[r2SCAN+rVV10] BaMgRuP in P4/nmm: permittivity at 633 nm (ε1) = -2.4, permittivity at 633 nm (ε2) = 11
[r2SCAN] CoSi₂Zr₃ in Pnma, no. 62: field gradient Vzz (Co) = 4.77 ×10²¹ V/m², field gradient's asymmetry (Co) = 0.64, quadrupole coupling size (Co) = 48.5 MHz, highest NQR line (Co) = 9.94 MHz